Computed values

At the DFT (LDA) level, Ga5InAs6 (P3m1) shows a ΔEf of -0.30 eV atom⁻¹. At the PBE+D3(BJ) level, ScB3N4 (Imm2) (on the lattice of AlB3N4) shows an average nearest-neighbor distance of 1.489 Å and an average Sc-site bond length (3 nearest neighbors) of 1.758 Å. According to DFT (LDA), TiMoAl6 (P4/mmm) has a D(E) averaged from about 0.2 eV below to about 0.2 eV above EF of 0.338 states/eV per atom. At the DFT-PBEsol level, NaPAsI (Pmm2) (cell parameters taken from AgPAsI) shows an average nearest-neighbor distance of 2.511 Å and an average Na-site bond length (8 nearest neighbors) of 3.022 Å.